transition-state theory on rev-vdW-DF2//r2SCAN+rVV10 gives tetrakis(dimethylamido)hafnium adsorbed on a full inhibitor layer of aniline (bound by aniline → C6H6N* + ½ H2; 3.9 per nm²), less one molecule per cell, on clean Cu(100) surface (at a gas pressure of 10 Pa, in a 1.01 nm² simulation cell) (remark: not checked against measurements; with estimated vibrations) a log10 of the fractional coverage of physisorbed or chemisorbed intact molecules in equilibrium with the gas at 250 °C, not counting reactions of -7.1.